DFT results

| Compound | Space group | Functional | Result |
|---|---|---|---|
| AgSr$_2$Sb | Amm2 | r²SCAN+rVV10 | ρλ figure of merit along the worst transport axis 418 ×10⁻¹⁶ Ω m² |
| Ni$_9$Cr$_2$W | P4/mmm | r2SCAN | ρλ figure of merit along the worst transport axis 26.0 ×10⁻¹⁶ Ω m²; charge-current spin polarization P$_j$ 37 % |
| Ga$_3$IrCa$_4$ | Pmm2 | r2SCAN | ρλ figure of merit along the worst transport axis 40.5 ×10⁻¹⁶ Ω m² |
| Pt$_{14}$IrCo | Amm2 | r2SCAN | ρλ figure of merit along the worst transport axis 12.7 ×10⁻¹⁶ Ω m²; charge-current spin polarization P$_j$ 1 % |
| TbNi2Sb2 | P4/nmm | r2SCAN | ρλ figure of merit along the worst transport axis 27.8 ×10⁻¹⁶ Ω m² |
| Rh$_3$Co$_3$W$_2$ | Pm | r2SCAN | ρλ figure of merit along the worst transport axis 24.5 ×10⁻¹⁶ Ω m² |
| YV2Ge2 | I4/mmm | r2SCAN | ρλ figure of merit along the worst transport axis 75.8 ×10⁻¹⁶ Ω m² |
| FeWTa$_2$ | P4/mmm | r2SCAN | ρλ figure of merit along the worst transport axis 10.4 ×10⁻¹⁶ Ω m²; charge-current spin polarization P$_j$ -18 % |